Crystal	Space group	System	Functional	Remark	Fermi contact term for ⁶⁹Ga [MHz]	Ga-69 dipolar hyperfine constant A_dip (A∥ = A_iso + 2A_dip) [MHz]
beta-Ga2O3	C2/m	N on O's site next to a vacancy of O, charge +2, spin 1/2, on the O site with 4 Ga at a mean 2.01 Å and the O site with 3 Ga at a mean 1.87 Å, about C1 symmetry, nucleus: Ga with 3 O at 1.83 to 1.87 Å and 1 N at 1.90 Å, 1.9 Å from the atom with the most spin	hybrid DFT (HSE06)	the isotropic part lacks core polarization	-118	2.78
wurtzite GaN	P63mc	interstitial Ti, charge +3, spin 1/2, about Cs symmetry, nucleus: Ga with 4 N at 1.84 to 2.04 Å and 1 Ti at 2.51 Å, 2.51 Å from the atom with the most spin, mean of 2 alike	DD-PBE0 on HSE06 geometries	the isotropic part lacks core polarization	-13.1	1.42